At the vdW-DF3-opt1 level, the (10$\bar{1}$0) face of BaTiV$_2$O$_8$ (No. 164) (4.8 Å thick film) (remark: doubtful: it includes the strain energy of another functional's geometry) shows an E$_{surf}$ of 1.90 J m-2. According to WC, the (100) face of NaLi$_2$CrO$_4$ (No. 121) (12.5 Å thick film) (remark: doubtful: it includes the strain energy of another functional's geometry) has an E$_{surf}$ of 0.73 J m-2. According to r²SCAN, the (001) face of LuBiO$_4$ (No. 13) (10.8 Å thick film) (remark: doubtful: it includes the strain energy of another functional's geometry) has an E$_{surf}$ of 1.21 J m-2. At the r²SCAN+rVV10 level, the (001) surface of TiMo (Pmmn) (8.9 Å film) shows an E$_{surf}$ of 2.55 J m-2.